DFT results

When a (100)-oriented surface of Zr2N2O (#139) (6.0 Å film) is calculated with r²SCAN, the ionization potential (IP) is 4.75 eV. When neutral antisite germanium on the cobalt sublattice (Ge_Co) (9-fold site) in Co2Ge (#129) (24-atom cell, Co-rich) is calculated with HSE06 (remark: doubtful: it includes the strain energy of another functional's geometry), the ΔEf is 1.25 eV. We ran HSE06 on a (110) slab of Ru3Ir2NiAl2 (about 8 Å thick (on the ordered crystal's own axes), with Ti for the outermost Al) and found that its electronic density of states near the Fermi level (within about 0.2 eV) is 0.537 states/eV per atom. We ran LDA on In substituting for Ag in AgCu2 (Fd-3m) (1 in 8) (remark: doubtful: it includes the strain energy of another functional's geometry) and found that its ΔE_sub is -0.31 eV. We ran HSE06 on sulfur-site iron (Fe_S) in SO3 (#14) (1 in 8) (remark: doubtful: it includes the strain energy of another functional's geometry) and found that its ΔE_sub is 3.01 eV. When aluminum-site zinc (Zn_Al) (next to 6 Al and 6 Co) in Co2NiAl (#160) (25% Zn) is calculated with optPBE-vdW, the electronic density of states near the Fermi level (within about 0.4 eV) is 1.046 states/eV per atom, the spin polarization near EF is -44.36 %, the net μ_spin per cell is 12.08 μ_B and the maximum local spin moment is 1.647 μ_B. When a neutral vacant scandium site (Va_Sc) (14-fold site) in Sc6PtSn2 (#157) (27-atom cell, from the pure elements) is calculated with HSE06 (remark: doubtful: it includes the strain energy of another functional's geometry), the ΔEf is 2.35 eV. We ran r²SCAN+rVV10 on magnesium-site gold (Au_Mg) in MgBi2O6 (#136) (1 in 4) (remark: doubtful) and found that its net μ_spin per cell is 1.038 μ_B. When barium-site lanthanum (La_Ba) (site 2 of 4) in Ba5CrN5 (#12) (1 in 20) is calculated with PBEsol (remark: doubtful: the moment doesn't fit the electron count, so bands are partly filled on this k-mesh), the net μ_spin per cell is 0.780 μ_B and the maximum local spin moment is 0.031 μ_B. We ran PBEsol on CrAu8 (#139) and found that its formation enthalpy is 0.04 eV/atom. We ran MS-B86bl on a (110) slab of Ta2WCu (about 9 Å thick, with Pt for the outermost Cu) and found that its electronic density of states near the Fermi level (within about 0.2 eV) is 0.771 states/eV per atom. We ran PBEsol on a neutral Nb vacancy (site 3 of 5) in TaNb14Mo (P4/mmm) (32-atom cell) and found that its electronic density of states near the Fermi level (within about 0.4 eV) is 1.226 states/eV per atom.